{"formula": "bare m-HfO2(-111)", "case": "reaction Si2H6 → SiH3* + SiH3* (dissociative adsorption), in-plane supercell area of 1.31 nm²", "xc": "r2SCAN+rVV10", "remark": "not checked against measurements", "energy change on reactant adsorption (adsorbed minus separated) [eV]": -1.09, "ΔE_rxn (separated reactants → product) [eV]": -1.48}
{"formula": "pristine Pt(111) surface", "case": "reaction BH3 → BH2* + H* (dissociative adsorption), A = 1.07 nm² per surface cell", "xc": "RPBE//r2SCAN+rVV10", "remark": "not checked against measurements; its electronic state is in doubt", "energy of adsorption before reaction, with negative values for bound states [eV]": -1.56}
{"formula": "clean (110) surface of InP", "case": "reaction NH3(g) → NH2* + H* (dissociative adsorption; NH2 goes to the In atom and H to the P atom) at two bonded surface atoms (bare In and bare P), in-plane supercell area of 1.47 nm²", "xc": "r2SCAN+rVV10", "remark": "not checked against measurements", "energy change on reactant adsorption (adsorbed minus separated) [eV]": -1.26, "ΔE_rxn (separated reactants → product) [eV]": 0.52, "E_product − E_separated reactants at the lowest-energy site found [eV]": -0.16}
{"formula": "(2×1) Si(100) with H on every dimer atom, one each", "case": "etch step I(g) → I (on its neighbour Si and a further Si), with the surface's Si-Si parted (the first reaction of I• near the Si-Si back bond of (*Si)2(*SiH)SiI), surface area of 1.18 nm² per cell", "xc": "r2SCAN+rVV10", "remark": "not checked against measurements; the gas has taken charge in one state, which semilocal DFT tends to put too low; without the halogen atom's spin-orbit coupling", "energy of adsorption before the reaction step (negative if bound) [eV]": -0.55}